Calculated properties

formula	method	remark	migration barrier of the interstitial O (along [001]) [eV]	migration barrier of the interstitial O (along [1-30]) [eV]
O grain-boundary diffusion in fcc Cu along the Σ5 (310)[001] symmetric tilt boundary	RPBE	the same calculation in r2SCAN missed its lab check	0.27	0.60